Computed values

Calculations on the (100) surface of PdAu3In2 (space group C2/m) (17.8 Å film) with BEEF-vdW yield a work function of 4.56 eV.